At the r2SCAN+rVV10 on r2SCAN geometries level, the recoil ejection of HfF4 from the surface of rearranged form of bare monoclinic HfO2(001), then modified (O replaced by 2 F: 5.7 per nm²) (kick along the outward normal to the group HfF4 as a whole with ligands that it shared with its neighbours, which has 3 Hf-O and 3 F-Hf bonds to the surface and whose Hf lies 1.69 Å below the highest atom, 1.06 nm² cell at 0 K) (remark: not checked against measurements) shows an unrelaxed removal energy of neutral HfF4 (all atoms fixed) of 11.26 eV.